DFT results

When thiospinel nickel cobalt sulphide is calculated with PBE, the DOS near E$_{F}$ (about ±0.4 eV) is 0.526 states/eV per atom.
We ran PBE on monoclinic ordered SnCd$_{2}$Se$_{1.5}$Te$_{1.5}$ (space group Cm) and found that its DOS near E$_{F}$ (about ±0.4 eV) is 0.139 states/eV per atom.
When orthorhombic WNb$_{3}$O$_{8}$ (space group Immm) (uniaxial [010] strain of -1.5%) is calculated with PBEsol, the DOS near E$_{F}$ (about ±0.4 eV) is 0.467 states/eV per atom, the strain-induced change in total energy is 4.447 meV/atom and the σ (uniaxial, tension positive) is -7.817 GPa.
When monoclinic ordered Hf$_{0.25}$Zr$_{0.5}$Ti$_{0.25}$Se$_{2}$ (space group P2/m) ((100) biaxial strain, ε = -1%) is calculated with vdW-DF-cx, the DOS near E$_{F}$ (about ±0.4 eV) is 0.193 states/eV per atom.
When δ3-molybdenum mononitride (uniaxial [1$\bar{1}$00] strain of -3%) is calculated with PBEsol (remark: doubtful: the cells may differ in a second way, such as a distortion that only some of them made, so their differences needn't come from the stated change), the DOS near E$_{F}$ (about ±0.4 eV) is 0.427 states/eV per atom, the strain-induced change in total energy is 14.57 meV/atom and the σ (uniaxial, tension positive) is -15.11 GPa.
We ran rev-vdW-DF2 on hexagonal Zn$_{2}$PBr (space group P$\bar{6}$m2) and found that its DOS near E$_{F}$ (about ±0.4 eV) is 0.307 states/eV per atom.
We ran LDA on W3TiSSe7 (space group P3m1) and found that its DOS near E$_{F}$ (about ±0.4 eV) is 0.190 states/eV per atom.
We ran PBE+D3(BJ) on trigonal MoNb$_{3}$S$_{7}$Se (space group P3m1) (remark: doubtful) and found that its DOS near E$_{F}$ (about ±0.4 eV) is 0.536 states/eV per atom.
We ran PBEsol on cubic Os$_{2}$CsO$_{6}$ (space group Fd$\bar{3}$m) (under an applied pressure of 6 GPa) and found that its DOS near E$_{F}$ (about ±0.4 eV) is 0.566 states/eV per atom.
We ran r²SCAN+rVV10 on hexagonal NbTa$_{2}$C$_{3}$ (space group P$\bar{6}$m2) (uniaxial [0001] strain of -1%) and found that its DOS near E$_{F}$ (about ±0.4 eV) is 0.414 states/eV per atom.
When monoclinic Zr$_{5}$HfN$_{6}$ (space group Cm) ((001)-plane biaxial strain: -2.4%, cell clamped out of plane) is calculated with PBEsol, the DOS near E$_{F}$ (about ±0.4 eV) is 0.239 states/eV per atom, the strain-induced change in total energy is 29.64 meV/atom and the average in-plane stress (tensile positive) is -17.65 GPa.
We ran r2SCAN on rhombohedral Co$_{3}$IrSi$_{8}$ (space group R$\bar{3}$m) (under an applied pressure of 4 GPa) and found that its DOS near E$_{F}$ (about ±0.4 eV) is 0.308 states/eV per atom.
When hexagonal ZrHf$_{5}$N$_{6}$ (space group P$\bar{6}$m2) ((11$\bar{2}$0) biaxial strain, ε = -3.6%) is calculated with PW91, the DOS near E$_{F}$ (about ±0.4 eV) is 0.215 states/eV per atom.
When rhombohedral Ni$_{2}$IrCoSi$_{8}$ (space group R$\bar{3}$m) (uniaxial [0001] strain of +2%) is calculated with PBE, the DOS near E$_{F}$ (about ±0.4 eV) is 0.215 states/eV per atom.
When orthorhombic ordered NbAs$_{0.5}$P$_{0.5}$ (space group Imm2) (+2% strain along the [001] axis, no transverse cell relaxation) is calculated with PBE, the DOS near E$_{F}$ (about ±0.4 eV) is 0.307 states/eV per atom, the strain-induced change in total energy is 4.650 meV/atom and the σ (uniaxial, tension positive) is 4.541 GPa.
We ran PW91 on monoclinic ordered Hf$_{0.25}$Zr$_{0.375}$Ti$_{0.375}$N (space group P2/m) ((001) biaxial strain, ε = -4.5%) and found that its DOS near E$_{F}$ (about ±0.4 eV) is 0.319 states/eV per atom.
We ran r²SCAN+D3(BJ) on monoclinic W<sub>2</sub>V<sub>2</sub>S<sub>5</sub>Te<sub>3</sub> (space group Cm, monoclinic) (+1.2% biaxial strain in the (100) plane) and found that its DOS near E$_{F}$ (about ±0.4 eV) is 0.404 states/eV per atom, its strain-induced change in total energy is 3.329 meV/atom and its average in-plane stress (tensile positive) is 2.314 GPa.
When orthorhombic ordered Ta$_{0.25}$Nb$_{0.75}$O$_{2}$ (space group Cmmm) (sheared by +5.4% between the [010] and [100] axes) is calculated with r2SCAN, the DOS near E$_{F}$ (about ±0.4 eV) is 0.348 states/eV per atom, the strain-induced change in total energy is 5.007 meV/atom and the shearing stress is 2.587 GPa.
When trigonal Sn$_{2}$CGe (space group P3m1) is calculated with optB86b-vdW, the DOS near E$_{F}$ (about ±0.4 eV) is 0.300 states/eV per atom.
When CoNiO2 (space group P2/m) is calculated with PBE (remark: doubtful), the DOS near E$_{F}$ (about ±0.4 eV) is 0.831 states/eV per atom.
We ran PBEsol on monoclinic Ta$_{2}$HfC$_{3}$ (space group P2$_{1}$/m) and found that its DOS near E$_{F}$ (about ±0.4 eV) is 0.273 states/eV per atom and its E − E(P2/m ordering) is -9.332 meV/atom.
When CoAuSe4 (space group P21/c) (-1% biaxial strain in the (001) plane) is calculated with PBE, the DOS near E$_{F}$ (about ±0.4 eV) is 0.535 states/eV per atom, the strain-induced change in total energy is 1.643 meV/atom and the average in-plane stress (tensile positive) is -1.306 GPa.
We ran PBE on orthorhombic MoTiSi$_{4}$ (space group Cmme) (remark: doubtful) and found that its DOS near E$_{F}$ (about ±0.4 eV) is 0.354 states/eV per atom.
We ran r2SCAN on trigonal Ir$_{5}$Pt$_{3}$Si$_{4}$ (space group P3m1) and found that its DOS near E$_{F}$ (about ±0.4 eV) is 0.461 states/eV per atom.
When C14 Laves phase CrBe$_{2}$ ((10$\bar{1}$0) biaxial strain, ε = -0.8%) is calculated with PBE (remark: doubtful), the DOS near E$_{F}$ (about ±0.4 eV) is 0.374 states/eV per atom, the strain-induced change in total energy is 1.854 meV/atom and the average in-plane stress (tensile positive) is -3.669 GPa.
When cubic Co$_{7}$Zr$_{4}$Ge$_{6}$ (space group Im$\bar{3}$m) (uniaxial [001] strain of -0.5%) is calculated with r2SCAN, the DOS near E$_{F}$ (about ±0.4 eV) is 0.435 states/eV per atom, the strain-induced change in total energy is 0.258 meV/atom and the σ (uniaxial, tension positive) is -1.224 GPa.
When monoclinic AlZnEuP$_{2}$ (space group Cm) is calculated with PBEsol (remark: doubtful), the DOS near E$_{F}$ (about ±0.4 eV) is 0.492 states/eV per atom and the electron spin polarization in an energy window around E$_{F}$ is 47.22 %.
We ran PBE+D3(BJ) on Sb16Te3 (space group R-3m) (+3% biaxial strain in the (0001) plane) and found that its DOS near E$_{F}$ (about ±0.4 eV) is 0.250 states/eV per atom, its strain-induced change in total energy is 14.46 meV/atom and its average in-plane stress (tensile positive) is 2.508 GPa.
When W3Mo5N8 (space group P-3m1) (at 3 GPa) is calculated with PBEsol, the DOS near E$_{F}$ (about ±0.4 eV) is 0.371 states/eV per atom.
We ran PBE on monoclinic GaAlNSb (space group Pc) (uniaxial [001] strain of +1%) and found that its DOS near E$_{F}$ (about ±0.4 eV) is 0.108 states/eV per atom, its strain-induced change in total energy is 0.769 meV/atom and its σ (uniaxial, tension positive) is 1.424 GPa.
When monoclinic Au$_{5}$In$_{3}$Se$_{4}$ (space group C2/m) is calculated with LAK (remark: doubtful), the DOS near E$_{F}$ (about ±0.4 eV) is 0.106 states/eV per atom.
We ran PBE on monoclinic MnLiSeTe (space group Cm) (uniaxial [100] strain of +1.5%) and found that its DOS near E$_{F}$ (about ±0.4 eV) is 0.227 states/eV per atom and its max. atomic spin moment m$_{s}$ is 4.309 μ_B.